breaking of the Si-Si bond in SiH2(NH2)-SiH3 by HF in water (silicon-rich nitride modelled as a cluster) (3 added explicit waters, c(etchant) = 1 mol/L, along the associative path) was studied in DLPNO-CCSD(T)/CBS//B3LYP-D4 plus ωB97M-V/SMD solvation (remark: this method missed its lab check), where its relative Gibbs energy of the post-reaction complex (25 °C, separated reactants as zero) equals -142.1 kJ mol⁻¹.
Within DFT-r2SCAN, a vacancy–phosphorus defect pair (V_Te–P_Te) in sphalerite zinc telluride (charge +1, Cs symmetry, atom: the defect's P, with 4 Zn as neighbours) is found to have a maximum eigenvalue of the atom's 3×3 on-site Hessian block (all other atoms frozen) of 13.2 eV/Å², an on-site force constant along the intermediate principal axis (all other atoms fixed) of 11.6 eV/Å² and a self-force constant along the softest principal axis with the rest of the lattice frozen of 8.98 eV/Å².
An O atom (bonded to 1 Ga and 3 Zn at 1.88 to 2.14 Å) in amorphous In-Ga-Zn-O (In:Ga:Zn = 1:1:2) (melt-quench model no. 7, without defects) was studied in HSE06 on r2SCAN geometries (remark: such values missed their lab check; a learned potential made the glass), where its ¹⁷O quadrupolar coupling constant C_Q equals -3.29 MHz.
Within r2SCAN on r2SCAN+rVV10 geometries, the reaction Si-H + HCl → Si-Cl + H2 of one molecule with one Si-H bond in Si-rich a-SiN:H with 13 at.% H (Si52N56H16 model) (for a single site chosen for its low-energy transition state, bond length 1.48 Å, the Si under attack bound to 1 H and 3 N and the departing H to 1 Si) (remark: barely checked against measurements; the glass is a bond-switching model; probably about 0.2 eV too low, to judge by coupled cluster on molecules) is found to have a transition state energy ETS (referenced to the free gas and pristine glass) of 1.07 eV and a ΔE‡ relative to the molecule's lowest minimum beside the bond of 1.14 eV.
CH3CCH(ads) → CH3CC(ads) + H(ads) on Al/Cu-terminated θ-CuAl2(101) was studied in optB88-vdW//rev-vdW-DF2 (remark: not checked against measurements), where its reaction energy with each species adsorbed separately equals 0.75 eV.
gaseous Cr(PF3)2 (name: bis(trifluorophosphine)chromium) was studied in G0W0@ωB97X-D3(BJ)//ωB97X-D3(BJ) (remark: not checked against measurements), where its electron binding energy of occupied level 1, numbered downward from the highest with degenerate levels taken together equals 6.4 eV, its electron binding energy of occupied level 2, numbered downward from the highest with degenerate levels taken together equals 7.4 eV, its electron binding energy of occupied level 3, numbered downward from the highest with degenerate levels taken together equals 8.3 eV, its electron binding energy of occupied level 4, numbered downward from the highest with degenerate levels taken together equals 8.6 eV, its electron binding energy of occupied level 5, numbered downward from the highest with degenerate levels taken together equals 8.8 eV and its electron binding energy of occupied level 6, numbered downward from the highest with degenerate levels taken together equals 11.9 eV.
A substitutional scandium impurity (Sc_Ir) in cubic iridium (space group Fm-3m) was studied in PBEsol on r2SCAN geometries (remark: not checked against measurements), where its Sc defect formation energy (reference: elemental bulk Sc) equals -2.27 eV.
a single Os atom adsorbed on graphene was studied in rev-vdW-DF2 (remark: the same calculation in r2SCAN+rVV10 missed its lab check on barriers), where its lowest hopping diffusion barrier equals 0.417 eV.
Within r2SCAN ΔSCF, a metal with a share of the trapped electrons at an O vacancy (charge 0) in amorphous In-Ga-Zn-O (In:Ga:Zn = 4:1:1) (remark: not checked against measurements; a learned potential made the glass; some sites may ionize in a larger cell; some sites aren't minima in HSE06; some sites include a lasting rearrangement of the glass) is found to have an avg. ΔBE(In 3d) (7 sites bonded to 5 O, vs. mean In BE of the defect-free film) of -0.20 eV.
Within r2SCAN ΔSCF on r2SCAN+rVV10 geometries, a surface Zn atom (bonded to 3 O, and to N of the adsorbate; 1.3 Å below the adsorbate-free surface's top heavy atom; one of 3 alike) beside the adsorbed product of the step OH* + N2H4 → NHNH2* + H2O on hydroxylated wurtzite ZnO(0001), with 5.6 bridging OH per nm² (coverage 0.92 per nm²) (remark: the slab has an unscreened polarization field; the slab's own field lowers the top's lines by roughly 0.2 eV against the substrate's; its calibration, in a metal, may not carry over; the product may have lower forms) is found to have a Zn 2p3/2 binding energy (referenced to the vacuum level of the adsorbate-free surface, calibrated to one measured line) of 1024.23 eV.
Within r2SCAN on HSE06 geometries, Al on Ga's site next to Li on Ga's site in beta-Ga2O3 (space group C2/m) (charge -1, spin 1/2, on the Ga site with 4 O at a mean 1.84 Å and the Ga site with 6 O at a mean 2.00 Å, about C1 symmetry, nucleus: Ga with 6 O at 1.84 to 2.15 Å, 4.28 Å from the atom with the most spin) is found to have an e²qQ/h for ⁶⁹Ga of -26.6 MHz and a spin-up minus spin-down electron count in the atom's Voronoi cell of 0.000 electrons.
[La(C6H6O7)(H2O)7]⁺(aq) (capped square antiprismatic, singlet, ligand bound by 2 carboxyl O, protonated at alcohol O and carboxyl O; ligand, in any protonation state: citrate) was studied in B3LYP-D4/C-PCM with 12 explicit outer waters, where its average La–O(carboxyl) bond length equals 2.590 angstrom, its average lanthanum–water bond length equals 2.705 angstrom, its no. of H-bonds donated to outer H₂O equals 11 and its number of HOH···solute hydrogen bonds from the outer waters equals 8.
Within LDA on r2SCAN+rVV10 geometries, a (001)-oriented polar orthorhombic HfO2 film (space group Pca2_1) between two short-circuited IrAl(110) electrodes (8 cation planes thick, CsCl-type IrAl strained to fit the film, abrupt single-domain model, polarization counted from cubic fluorite, polarized from bottom to top, with one O moved from the film's outermost layer into the electrode at the bottom interface, one per 79 Å², neutral cell) (remark: the same calculation in r2SCAN+rVV10 missed its lab check) is found to have a reaction energy for oxygen transfer from the film into the electrode of 3.02 eV.
Within PBEsol ΔSCF on r2SCAN+rVV10 geometries, a Hf atom (in C6H18HfN3; bonded to 3 N, and to 3 Pt of the surface) of the adsorbed product of the step Hf(NMe2)4 → Hf(NMe2)3* + NMe2* on clean Pt(111) surface (at a coverage of 0.94/nm²) (remark: its lab check passed, but had no case like this; the program warned about the relaxation's electronic state; its calibration, in a metal, may not carry over; the product may have lower forms; less sure for a transition metal in a compound) is found to have a Hf 4f7/2 binding energy (referenced to the Fermi level, calibrated to one measured line) of 14.78 eV.
Within DFT-HSE06, polar orthorhombic (Pca21) Hf0.5Zr0.5O2 with Y on 6.25% of the cation sites and P on 6.25% of the cation sites (stress-free, one quasi-random Hf14Zr14Y2P2O64 cell) (remark: not checked against measurements) is found to have a bulk modulus (Voigt–Reuss–Hill average) of 157 GPa and a shear modulus (Voigt–Reuss–Hill average) of 80 GPa.
Within transition-state theory with Eckart tunneling on r2SCAN-D4//ωB97X-D3(BJ), the gas-phase formation of PH2SiH2Cl and HCl from SiH2Cl2 and PH3 by protonolysis (remark: the same calculation in ωB97M-V missed its lab check on rates) is found to have a log10 k_HPL at 100 °C (k in cm³/molecule/s) of -31.0, a log10 k_HPL at 200 °C (k in cm³/molecule/s) of -27.2, a log10 k_HPL at 300 °C (k in cm³/molecule/s) of -24.6 and a log10 k_HPL at 400 °C (k in cm³/molecule/s) of -22.8.
Silver substituting for germanium (Ag_Ge) in alpha-quartz germanium dioxide was studied in DD-RSH-CAM, where its lower limit of the stable charge states equals -3 e.
Rhenium substituting for silicon (Re_Si) in 4H-silicon carbide (space group P63mc) (4H polytype, charge +2, spin 1/2, on the quasi-cubic site of Si, about C1 symmetry, nucleus: Si with 4 C at 1.87 to 1.92 Å, 3.17 Å from the atom with the most spin) was studied in DD-PBE0 on HSE06 geometries (remark: the isotropic part lacks core polarization), where its ²⁹Si isotropic hyperfine coupling constant equals -44.4 MHz and its axial component b of the ²⁹Si hyperfine tensor (A∥ = a + 2b) equals -5.18 MHz.
Within optB86b-vdW on r2SCAN geometries, platinum substituting for nitrogen (Pt_N) in tetragonal Nb4N3 (space group I4/mmm) (lowest-energy inequivalent site) (remark: not checked against measurements) is found to have a solution energy of Pt relative to bulk Pt and N2 of 6.62 eV.
the formation of P(O)(OH)2(OAl(OH)2(H2O)) and NH3 from H3PO4 and Al(OH)2(NH2)(H2O) in water (purely implicit solvation in pure water, undissociated molecules at 1 M) was studied in DLPNO-CCSD(T)/CBS//B3LYP-D4 plus ωB97M-V/SMD solvation (remark: checked against only a few measurements), where its free energy of reaction ΔGr (T = 25 °C) equals -13.6 kJ mol⁻¹.
the gas-phase dissociative ionization e⁻ + NiH(dmamp) → NiH⁺ + dmamp + 2 e⁻ (dmamp: 1-dimethylamino-2-methyl-2-propoxo) was studied in r2SCAN-D4//ωB97X-D3(BJ) (remark: not checked against measurements), where its thermochemical threshold at 0 K equals 12.27 eV.
Within DFT-r2SCAN, a Zn atom (bonded to 4 O; 3.83 Å from the defect) at interstitial H (charge +1; as a hydroxyl; nearest metals Zn at 2.4 Å, Ga at 2.6 Å, Zn at 2.6 Å, Zn at 2.7 Å and In at 2.8 Å) in amorphous In-Ga-Zn-O (In:Ga:Zn = 5:1:6) (remark: not checked against measurements; a learned potential made the glass; without the cell's charged background, about 0.2 eV higher per unit of positive charge; with the core hole its sign may differ) is found to have a Zn 1s BE shift (initial state only) vs. mean Zn BE of the defect-free film of -0.25 eV and a change in the atom's initial-state Zn 1s binding energy on introducing the defect of -0.01 eV.
gaseous SeO2(OH) (name: hydroxodioxoselenium) was studied in binary-encounter-Bethe (BEB) theory on G0W0 levels//ωB97X-D3(BJ) (remark: not checked against measurements), where its electron-impact ionisation rate coefficient for Maxwellian electrons at kT = 2 eV equals 8e-17 m³/s, its electron-impact ionisation rate coefficient for Maxwellian electrons at kT = 3 eV equals 9e-16 m³/s, its electron-impact ionisation rate coefficient for Maxwellian electrons at kT = 5 eV equals 7.4e-15 m³/s and its electron-impact ionisation rate coefficient for Maxwellian electrons at kT = 10 eV equals 4.6e-14 m³/s.
RuF5* dissociation to RuF4* + F* on F/Ru(0001) with an initial coverage of 11.8 F atoms/nm² (surface cell area 1.02 nm²) was studied in rev-vdW-DF2 (remark: this method missed its lab check on clean surfaces' barriers; the barrier may be too high, as the path starts above the reactants' lowest state), where its apparent activation barrier, referenced to the gas-phase reactant equals 0.67 eV and its transition-state energy relative to that on the clean surface, both referenced to the gas phase equals 4.81 eV.
Within DFT-HSE06, carbon substituting for indium (C_In) in tetragonal ordered In0.5Al0.5P (space group P-4m2) (remark: this method missed its lab check) is found to have a most positive stable charge state of 1 e and a lower limit of the stable charge states of -1 e.
the reaction SiHCl3* → SiCl3* + H* on Si-terminated MnP-type RhSi(011) (axes b < a < c) precovered with 7.6 Cl per nm² (1.58 nm² cell) was studied in RPBE//rev-vdW-DF2 (remark: the layer rearranges into a higher form than its reference, and a lower one may exist; it binds differently on the clean surface), where its transition-state energy relative to that on the clean surface, both referenced to the gas phase equals 2.41 eV.
Within ωB97M-V//r2SCAN+rVV10, the ligand transfer O* + Hacac → O-H* + acac*, which hands acac to a top La atom (originally bonded to 6 O) on bare h-La2O3(0001) slab (1.20 nm² surface cell) (remark: not checked against measurements) is found to have an Ea from the adsorbed state of 0.02 eV, a relative energy of the transition state, with the separated reactants as zero of -1.15 eV, an activation energy of the reverse reaction of 0.83 eV and a max_(i<j) (Ej − Ei) along the reaction path of 0.02 eV.
Within r2SCAN-D4/SMD//B3LYP-D4, the aqueous oxidation of the Si-B bond of Si(OH)3-BH3⁻ (a cluster model of boron-doped silicon) by HO2⁻ (etchant conc. 1 M, single-step oxidation, 3 added explicit H₂O) (remark: this method missed its lab check; continuum solvation is poor at so high a charge) is found to have a ΔGRC relative to isolated reactants (T = 25 °C) of 6.3 kJ mol⁻¹, a GTS − G_reactants (separated reactants) for forming Si-O and B-O, breaking Si-B and O-O and transferring H, at 25 °C of 37.5 kJ mol⁻¹ and a relative Gibbs energy of the post-reaction complex (25 °C, separated reactants as zero) of -481.8 kJ mol⁻¹.
Within r2SCAN+rVV10, SiF4 adsorbed on bare In0.5Ga0.5As(110) (coverage 0.69 per nm², intact) (remark: the alloy is an ordered stand-in) is found to have a shortest nonbonded F···In distance between adsorbate F and surface In of 2.81 angstrom and a largest Δd(Si-F) on adsorption of 0.015 angstrom.
Within DD-PBE0 on HSE06 geometries, a chlorine–aluminum defect pair (Cl_O–Al_Zr) in monoclinic zirconia (charge -1, spin 1/2, on the O site with 3 Zr at a mean 2.09 Å, about C1 symmetry, nucleus: Zr with 7 O at 2.05 to 2.31 Å, 5.65 Å from the atom with the most spin) (remark: hardly checked against measurements for such a metal; much of the isotropic part may be the PAW potential's error; the isotropic part is numerically unsure by about 3 MHz; the orbital term is left out, and may be large; the isotropic part lacks core polarization) is found to have a ⁹¹Zr isotropic hyperfine coupling constant of -6.53 MHz.
the transformation of SiHF2(SiH3) plus HOCl into HCl plus SiHF2(OSiH3) under aqueous conditions (purely implicit solvation in pure water, undissociated molecules at 1 M) was studied in DLPNO-CCSD(T)/CBS//B3LYP-D4 plus ωB97M-V/SMD solvation (remark: checked against only a few measurements), where its free energy of reaction ΔGr (T = 25 °C) equals -473.4 kJ mol⁻¹.
A metal with a share of the trapped electrons at an O vacancy (charge 0) in amorphous In-Ga-Zn-O (In:Ga:Zn = 2:1:1) was studied in DFT-r2SCAN (remark: such values missed their lab check, which had only other elements; a learned potential made the glass; some sites may ionize in a larger cell; some sites include a lasting rearrangement of the glass), where its mean absolute nuclear quadrupole coupling constant C_Q of indium-115 across the 10 sites with 5 bonded oxygen neighbours equals 220 MHz.